diamond cubic Si [Fd-3m], In on Si's site next to a vacancy of Si, net spin 1 μB at charge 0 and 2 μB at charge -1 by r²SCAN + one-dimensional multiphonon theory with HSE06 coupling (remark: it has rearranged away from the named sites; the spin is unsure; other routes probably dominate; such values missed their lab check badly, and real capture can be far faster) → electron trapping cross-section at 300 K, direct multiphonon mechanism, trap charge 0 before capture 4.9e-21 cm²
beta-Si3N4, bismuth substituting for silicon, total spin moment of 0 μB in the +1 charge state and 1 μB in the 0 charge state by HSE06 + one-dimensional multiphonon theory (remark: one charge is never the lowest (negative U); such values missed their lab check badly, and real capture can be far faster) → direct nonradiative multiphonon hole capture cross section at T = 300 K, initial charge state 0 7.8e-20 cm², direct nonradiative multiphonon hole capture cross section at T = 150 K, initial charge state 0 6.3e-20 cm², direct nonradiative multiphonon hole capture cross section at T = 450 K, initial charge state 0 1.5e-19 cm², hole capture coefficient C_p at 300 K by direct multiphonon capture, initial charge state 0 9e-13 cm³/s, E_a of the hole-capture cross-section σ_p(T) around 300 K (initial charge state q = 0) 0.03 eV
α-Al2O3 [R-3c, #167], bromine substituting for oxygen, M_tot = 1 μ_B at q = +2, M_tot = 0 μ_B at q = +1, metastable state at q = +1 by DD-r²SCAN + one-dimensional multiphonon theory with HSE06 coupling (remark: one charge is never the lowest (negative U); from an extrapolated curve; other routes probably dominate; such values missed their lab check badly, and real capture can be far faster) → direct nonradiative multiphonon hole capture cross section at T = 300 K, initial charge state +1 4.7e-22 cm²
4H-SiC [P63mc], interstitial Au, net spin 1 μB at charge +2 and 0 μB at charge +1, in a metastable form at charge +1 by r²SCAN + one-dimensional multiphonon theory with HSE06 coupling (remark: depends on where the coupling is taken; such values missed their lab check badly, and real capture can be far faster) → direct nonradiative multiphonon hole capture cross section at T = 300 K, initial charge state +1 1.6e-17 cm²
alpha-GaN, silicon substituting for gallium neighboring a nitrogen-site vacancy, M_tot = 1 μ_B at q = +3, M_tot = 0 μ_B at q = +2, metastable state at q = +2 by HISS + one-dimensional multiphonon theory with HSE06 coupling (remark: one charge is never the lowest (negative U); the pair isn't bound at some charges; from an extrapolated curve; other routes probably dominate; such values missed their lab check badly, and real capture can be far faster) → electron trapping cross-section at 300 K, direct multiphonon mechanism, trap charge +3 before capture 1.1e-23 cm²
HfZrO4 [Pc, #7], manganese substituting for hafnium, total spin moment of 3 μB in the 0 charge state and 4 μB in the -1 charge state by r²SCAN + one-dimensional multiphonon theory with HSE06 coupling (remark: from an extrapolated curve; such values missed their lab check badly, and real capture can be far faster) → electron trapping cross-section at 300 K, direct multiphonon mechanism, trap charge 0 before capture 7.3e-20 cm²
monoclinic HfO2 [P21/c], P on O's site, on the O site with 3 Hf neighbours at a mean 2.08 Å, net spin 1 μB at charge 0 and 0 μB at charge -1 by DD-r²SCAN + one-dimensional multiphonon theory with HSE06 coupling (remark: one charge is never the lowest (negative U); such values missed their lab check badly, and real capture can be far faster) → electron trapping cross-section at 300 K, direct multiphonon mechanism, trap charge 0 before capture 5.7e-23 cm²
quartz (SiO2) [P3221, #154], niobium substituting for silicon, total spin moment of 0 μB in the +1 charge state and 1 μB in the 0 charge state by HISS + one-dimensional multiphonon theory with HSE06 coupling (remark: the carrier changes its orbital on the way; from an extrapolated curve; other routes probably dominate; depends on where the coupling is taken; such values missed their lab check badly, and real capture can be far faster) → electron trapping cross-section at 300 K, direct multiphonon mechanism, trap charge +1 before capture 6.1e-20 cm²
InGaZnO4 [P2/m, #10], gallium on the zinc site neighboring an oxygen-site vacancy, cation-ordered model, O sublattice site surrounded by 2 Ga + 2 Zn at 1.99 Å on average, spin moment 1 μB at charge +2 and 0 μB at charge +1, higher-energy local minimum at charge +2 by HSE06 + one-dimensional multiphonon theory (remark: one charge is never the lowest (negative U); the pair isn't bound at some charges; from an extrapolated curve; near or past the s-wave limit, so it only shows fast capture; such values missed their lab check badly, and real capture can be far faster) → electron trapping cross-section at 300 K, direct multiphonon mechanism, trap charge +2 before capture 3.8e-12 cm², electron trapping cross-section at 150 K, direct multiphonon mechanism, trap charge +2 before capture 6.2e-12 cm², electron trapping cross-section at 450 K, direct multiphonon mechanism, trap charge +2 before capture 2.8e-12 cm², electron capture coefficient C_n at 300 K by direct multiphonon capture, initial charge state +2 8.9e-05 cm³/s, thermal activation energy of σ_n near 300 K, electron capture at q = +2 -0.02 eV
HfSiO4 [I41/amd, #141], oxygen-site vacancy, total spin moment of 1 μB in the -1 charge state and 0 μB in the -2 charge state by r²SCAN + one-dimensional multiphonon theory with HSE06 coupling (remark: one charge is never the lowest (negative U); the spin is unsure; a lower electronic state was found; the repulsion is overstated; such values missed their lab check badly, and real capture can be far faster) → electron trapping cross-section at 300 K, direct multiphonon mechanism, trap charge -1 before capture 1.6e-19 cm²
monoclinic ZrO2, tellurium substituting for oxygen, oxygen site having 4 zirconium neighbours, mean distance 2.21 Å, excess of spin-up over spin-down worth 0 μB at charge +6 and 1 μB at charge +5 by r²SCAN + one-dimensional multiphonon theory with HSE06 coupling (remark: it has rearranged away from the named sites; one charge is never the lowest (negative U); an unsure charge correction; one vibration describes it poorly; other routes probably dominate; such values missed their lab check badly, and real capture can be far faster) → electron trapping cross-section at 300 K, direct multiphonon mechanism, trap charge +6 before capture 2.7e-19 cm²
A-type La2O3, yttrium substituting for lanthanum, total spin moment of 0 μB in the 0 charge state and 1 μB in the -1 charge state by DD-r²SCAN + one-dimensional multiphonon theory with HSE06 coupling (remark: from an extrapolated curve; such values missed their lab check badly, and real capture can be far faster) → electron trapping cross-section at 300 K, direct multiphonon mechanism, trap charge 0 before capture 3.4e-15 cm²
diamond-cubic Ge [Fd-3m], N on Ge's site next to Si on Ge's site, net spin 1 μB at charge 0 and 0 μB at charge -1 by DD-r²SCAN + one-dimensional multiphonon theory with HSE06 coupling (remark: the carrier changes its orbital on the way; from an extrapolated curve; such values missed their lab check badly, and real capture can be far faster) → electron trapping cross-section at 300 K, direct multiphonon mechanism, trap charge 0 before capture 1.9e-14 cm²
wurtzite AlN [P63mc, #186], germanium substituting for nitrogen, total spin moment of 1 μB in the 0 charge state and 0 μB in the -1 charge state by r²SCAN + one-dimensional multiphonon theory with HSE06 coupling (remark: from an extrapolated curve; other routes probably dominate; such values missed their lab check badly, and real capture can be far faster) → direct nonradiative multiphonon hole capture cross section at T = 300 K, initial charge state -1 3.1e-23 cm²
wurtzite ZnO [P63mc], vacancy of Zn, net spin 3 μB at charge +1 and 2 μB at charge 0 by HISS + one-dimensional multiphonon theory with HSE06 coupling (remark: from an extrapolated curve; other routes probably dominate; such values missed their lab check badly, and real capture can be far faster) → electron trapping cross-section at 300 K, direct multiphonon mechanism, trap charge +1 before capture 5.1e-21 cm²
zinc-blende InP [F-43m, #216], gallium substituting for phosphorus, total spin moment of 2 μB in the 0 charge state and 1 μB in the -1 charge state by r²SCAN + one-dimensional multiphonon theory with HSE06 coupling (remark: the spin is unsure; from an extrapolated curve; other routes probably dominate; depends on where the coupling is taken; such values missed their lab check badly, and real capture can be far faster) → electron trapping cross-section at 300 K, direct multiphonon mechanism, trap charge 0 before capture 1e-20 cm²